Calculations on orthorhombic Sc2ZrO4 (Cmcm, No. 63) with r²SCAN yield a K0 of 200 GPa.
Calculations on monoclinic Na8La10N2S17 (Cm, No. 8) with r²SCAN yield a K0 of 45 GPa.
With r2SCAN+rVV10, we obtain for hexagonal Nb3V2Ge3C (P6_3/mcm, No. 193) a K0 of 175 GPa.
Calculations on PtSeS (P3m1) with r2SCAN+rVV10 yield a K0 of 49 GPa.
With r2SCAN+rVV10, we obtain for ZrSnO3 (R-3) a K0 of 40 GPa.
Calculations on KZnAs (P63/mmc) with r2SCAN+rVV10 yield a K0 of 38 GPa.
Calculations on hexagonal Sc4NiAu3Pb4 (P6_3mc, No. 186) with r²SCAN yield a K0 of 82 GPa.
With r²SCAN, we obtain for stannite Cu2HgSnSe4 a K0 of 60 GPa.
Calculations on rhombohedral Zr4W3Mo3Re2 (R-3m, No. 166) with r²SCAN yield a K0 of 224 GPa.
With r²SCAN, we obtain for ThCu4Au (F-43m) a K0 of 137 GPa.
With r²SCAN, we obtain for tetragonal Ga3AlN4 (I-42m, No. 121) a K0 of 200 GPa.
With r²SCAN, we obtain for tetragonal PtCuAl4 (P4/mmm, No. 123) a K0 of 121 GPa.
Calculations on orthorhombic BaTeS3 (Pnma, No. 62) with r²SCAN yield a K0 of 28 GPa.
With r²SCAN, we obtain for cubic Ba2AgReO6 (Fm-3m, No. 225) a K0 of 104 GPa.
Calculations on Tl2WO6 (P21/c) with r²SCAN yield a K0 of 107 GPa.
Calculations on monoclinic K3GdBr6 (P2_1/c, No. 14) with r²SCAN yield a K0 of 14 GPa.